DFT results

* HfPt3Pd4 (Immm), (010) surface, 9.9 Å film: SevenNet-l3i5 (machine-learned potential) specific surface energy 1.55 J/m2
* CuFe2Pd6 (#69), (100) face, 5.8 Å thick layer: PET-OMat-S (machine-learned potential) specific surface energy 1.61 J/m2
* WCr (Pm-3m), (110) surface, 10.6 Å film: HSE06 (remark: doubtful: it includes the strain energy of another functional's geometry) specific surface energy 3.89 J/m2
* As2Ga5P3 (#44), (100) face, 7.8 Å thick layer: HSE06 specific surface energy 0.77 J/m2
* NbNi2Al5 (I4/mmm), (100) surface, 3.9 Å film: PBEsol specific surface energy 1.97 J/m2
* CdK2S4Sn (#82), (100) face, 7.2 Å thick layer: PBEsol specific surface energy 0.23 J/m2
* GaGePt (#216), (110) face, 6.3 Å thick layer: HSE06 (remark: doubtful: it includes the strain energy of another functional's geometry) specific surface energy 1.06 J/m2
* CuNiZr2 (#11), (001) face, 5.9 Å thick layer: PET-OMat-S (machine-learned potential) specific surface energy 1.80 J/m2
* HI2K (#140), (100) face, 7.9 Å thick layer: PET-OMat-S (machine-learned potential) specific surface energy 0.02 J/m2
* Ga5IrZr3 (#189), (10-10) face, 17.2 Å thick layer: PET-OMat-S (machine-learned potential) specific surface energy 1.36 J/m2
* GaNi8Pt2 (#12), (110) face, 10.4 Å thick layer: MACE-MPA-0 (machine-learned potential) specific surface energy 2.34 J/m2
* BiCoCuIn (#26), (010) face, 16.4 Å thick layer: r2SCAN (remark: doubtful: it includes the strain energy of another functional's geometry) specific surface energy 0.40 J/m2
* NbNiSi2 (#129), (100) face, 5.3 Å thick layer: r2SCAN specific surface energy 2.46 J/m2
* Cs2F5NbORb (#107), (100) face, 6.6 Å thick layer: r²SCAN+D3(BJ)-ATM specific surface energy 0.34 J/m2
* CsCdBiBr6 (P312), (11-20) surface, 10.9 Å film: PET-OMAD-S (machine-learned potential) specific surface energy 0.14 J/m2
* HgMnSe2 (#166), (11-20) face, 5.0 Å thick layer: r2SCAN specific surface energy 0.53 J/m2
* CaZr5N6 (C2/m), (010) surface, 14.6 Å film: r²SCAN+SOC (remark: doubtful: it includes the strain energy of another functional's geometry) specific surface energy 3.19 J/m2
* GaNi2SbZr2 (#122), (110) face, 10.5 Å thick layer: PBEsol specific surface energy 2.02 J/m2
* AgCaGe2 (#11), (010) face, 8.5 Å thick layer: r²SCAN+SOC (remark: doubtful: it includes the strain energy of another functional's geometry) specific surface energy 0.80 J/m2
* NbSi4Ti (#12), (100) face, 20.4 Å thick layer: HSE06 (remark: doubtful: it includes the strain energy of another functional's geometry) specific surface energy 1.69 J/m2
* TiTaMo3 (Fmm2), (010) surface, 9.1 Å film: PBEsol specific surface energy 2.71 J/m2
* orthorhombic tungsten diphosphide, (100) face, 4.7 Å thick layer: r2SCAN specific surface energy 2.51 J/m2
* K2NbO4Rb (#121), (100) face, 14.8 Å thick layer: SevenNet-l3i5 (machine-learned potential) specific surface energy 0.39 J/m2
* IrLaMgSi2 (#119), (100) face, 6.2 Å thick layer: HSE03 (remark: doubtful: it includes the strain energy of another functional's geometry) specific surface energy 1.53 J/m2